{"formula": "chalcopyrite CuAlS2", "sg": "I-42d", "xc": "PBE+D3(BJ)", "hole eff. mass (directional harmonic avg.) [m0]": 0.699, "lab value": "hole mass 1.1 m_e (single crystal, heavy holes, topmost valence band V1, from exciton translation mass 1.0-1.3, exciton reflectivity analysis)"}
{"formula": "NbO₁₄TaY₆", "sg": "#12", "case": "+1.5% biaxial strain in the (010) plane, other dimensions held", "xc": "r2SCAN", "hole eff. mass (directional harmonic avg.) [m0]": 1.728}
{"formula": "BaSrHfTiO6", "sg": "Pmm2", "xc": "TASK", "remark": "doubtful", "hole eff. mass (directional harmonic avg.) [m0]": 1.201}
{"formula": "Li2TaNbO6", "sg": "R3", "case": "+1.5% biaxial strain in the (11-20) plane", "xc": "PBE", "hole eff. mass (directional harmonic avg.) [m0]": 1.942}